{"formula": "surface-bound SiH2Br on silicon-terminated C54-TiSi2(111)", "xc": "rev-vdW-DF2", "nearest surface Ti distance from adsorbate Si [Å]": 2.60, "shortest bond from adsorbate Si to surface Si [Å]": 2.81, "nearest surface Si distance from adsorbate Br [Å]": 2.81, "Si–H bond distance in the adsorbate [Å]": 1.50, "Si–Br bond distance in the adsorbate [Å]": 2.41}